Computed values

Compound & Symmetry & System & Theory & Result \\
\hline
In2Se & Fmm2 & under an applied pressure of 1.5 GPa & r2SCAN & DOS within ~0.2 eV of EF 0.321 states/eV per atom; mean Fermi speed 7.114 10⁵ m/s \\
Co4Cu5Ni & P2/m & - & PBEsol & DOS within ~0.2 eV of EF 1.113 states/eV per atom; degree of spin polarisation around EF -65.83 %; highest spin magnetic moment among all atomic sites 1.644 μ_B \\
NbW2Mo4 & C2/m & - & v2-sregTM & DOS within ~0.2 eV of EF 0.483 states/eV per atom \\
Ti2MnRu3 & P4/mmm & lattice fixed to that of V2MnRu3 & WC & DOS within ~0.2 eV of EF 0.747 states/eV per atom; degree of spin polarisation around EF 66.19 %; highest spin magnetic moment among all atomic sites 2.820 μ_B \\
Ta2Cu3 & I4/mmm & - & PBEsol & DOS within ~0.2 eV of EF 0.793 states/eV per atom \\
WAl8 & I4/mmm & - & LDA & DOS within ~0.2 eV of EF 0.482 states/eV per atom \\
MnAu2Sn & Fm-3m & - & HSE06 & DOS within ~0.2 eV of EF 0.207 states/eV per atom; degree of spin polarisation around EF -30.65 %; highest spin magnetic moment among all atomic sites 4.377 μ_B \\
BaCuSeO6 & P312 & on the lattice of BaCuTeO6 & GAM & DOS within ~0.2 eV of EF 0.735 states/eV per atom \\